DFT results

At the B2GP-PLYP-D3(BJ)//ωB97X-D3(BJ) level, the gas-phase ion-pair formation e⁻ + SnH3(OSiMe3) → SnH2(OSiMe3)⁺ (rearranged) + H⁻ + e⁻ (remark: not checked against measurements) shows a 0 K thermochemical threshold energy of 8.90 eV.

According to B2GP-PLYP-D3(BJ)//ωB97X-D3(BJ), the gas-phase dissociative ionization e⁻ + SiH2(OEt)2 → SiH2(OEt)⁺ + OEt + 2 e⁻ (remark: not checked against measurements; a structure keeps a stray imaginary mode) has a 0 K thermochemical threshold energy of 11.82 eV.